[TASK] a Si vacancy near the interface of pseudomorphic Si0.75Ge0.25 on Si(001), 3.4 Å into the Si from interface 1 (remark: one site in one model; shallow levels aren't counted; a nearby site is lower; a lower state of another sort isn't counted): stable defect charge at EF − EV = 0, with EV that of Si0.75Ge0.25 = 0.00 e, q (EF at Si0.75Ge0.25 CBM) = -2 e